First-principles data

* ordered Hg₀.₂₅Cd₀.₇₅SbAs₀.₂₅P₀.₇₅ [P2₁]: HSE06 volume per atom 30 Å3/atom
* AlHo₂ (210) surface [Pnma]: r²SCAN surface energy γ 1.2 J m⁻²